rhombohedral Cu₃Sr₂Ge (R3̄m, #166) | MACE-MPA-0 (machine-learned potential) | formation energy -0.1 eV per atom
Ti6LiZn2Sn3 (C2/m) | PET-OMat-S (machine-learned potential) | volume 17 Å³ per atom